r²SCAN run on NaLiBe2P2 [#164] finished: ε(0) = 13